DFT results

With DFT-r2SCAN, we obtain for BaNiVS3 (space group Cmcm) (remark: the magnetic order is undecided) a net magnetic moment of 0.17 μB/atom.
Calculations on KNaFe4O7 (space group P63mc) with DFT-r2SCAN yield a net magnetic moment of 0.00 μB/atom.